DFT results

According to transition-state theory on optB88-vdW//r2SCAN+rVV10 (no better than guessing on published processes), the initial uptake of (2,4-dimethylpentadienyl)(ethylcyclopentadienyl)ruthenium with no inhibitor on pair of bare Mo(110) and, as its reference, amorphous SiO2 with 4.1 OH/nm² (gas-phase precursor at a pressure of 10 Pa) (remark: r2SCAN+rVV10 missed its lab check on sticking probabilities; first steps on ideal surfaces, not a film's selectivity; one patch of a glass that a learned potential made; the slab has a lower form; this approach missed its lab check on selectivity; uptake on Mo(110) may be too high; uptake on SiO2 is rough) has a log10 of the ratio of the uptake rate on Mo(110) to that on SiO2 at 250 °C of 4.3 and a log10 of the ratio of the uptake rate on Mo(110) to that on SiO2 at 350 °C of 3.4.